Calculations on Y₂W₂O₇ (R3m) with r2SCAN yield an elongation of the equilibrium shape of 1 and a flatness of the equilibrium shape of 1.25. Calculations on a Ti₄GaC₃(10-10) slab (P6₃/mmc) with r2SCAN yield a surface energy of 2.12 J/m2. Calculations on a Sr₂CeIrO₆(001) slab (P2₁/c) with RPBE yield an adsorption energy of CO by RPBE of -2.371 eV. With r2SCAN, we obtain for LaMg₅Ir₂ (Immm) a formation energy of -0.42 eV/atom. Calculations on ScSi2 (I41/amd) with r2SCAN yield a formation energy of -0.50 eV/atom. Calculations on TiW2O8 (P-3m1) with optB86b-vdW yield a volume of 15.2 Å³/atom. Calculations on a CsDyHgTe₃(100) slab (Cmcm) (against: water) with HSE06, as a correction to r2SCAN+rVV10 (remark: a learned potential puts a cut that couldn't be used 0.06 J/m² lower; 4f levels left out) yield an ionisation energy by HSE06 of 4.53 eV and an electron affinity by HSE06 of 2.84 eV. With r2SCAN, we obtain for Cu₂SnSeS₂ (Cmc2₁) a shear modulus of 27 GPa and a Young's modulus of 73 GPa. With the study of adsorption in HSE06 (starting from r2SCAN's structures), we obtain for a Hf₃Co₂Zn₃(10-10) slab (P-62m) an adsorption energy of O by HSE06 of -3.041 eV. With r2SCAN, we obtain for the (01-1) surface of Ca5Ge3O11 (P-1) an ionization energy of 5.90 eV. Calculations on Sr5Bi2O2 (Ima2) with HSE06 yield a volume of 30.3 Å³/atom. With r2SCAN, we obtain for an α-Zr₅Si₄(302) slab a work function of 3.86 eV. With HSE06, as a correction to r2SCAN+rVV10, we obtain for the (110) surface of LiAgO (I4/mmm) an ionisation energy by HSE06 of 4.88 eV and an electron affinity by HSE06 of 2.46 eV. With r2SCAN+rVV10, we obtain for Hg₂SnSiAs₄ (I-4) an elongation of the equilibrium shape of 1.05, a flatness of the equilibrium shape of 1, a share of the equilibrium shape on its main form of face of 25 %, a mean surface energy of the equilibrium shape of 0.65 J/m², a formation energy of a 5 nm particle of 0.096 eV per atom and a sphericity of the equilibrium shape of 0.97. With r2SCAN+rVV10, we obtain for the (10-10) surface of La3Pd4 (R-3) a work function of 2.84 eV. Calculations on Na at an interstitial site (Naᵢ) in MgZn₂Te₃ (Cc) with r2SCAN+rVV10, against HSE06's band edges yield a defect's donor level, below the conduction-band bottom of 0.34 eV, a defect's acceptor level, above the valence-band top of 2.25 eV and a defect's deepest level, from the nearer band edge of 0.34 eV.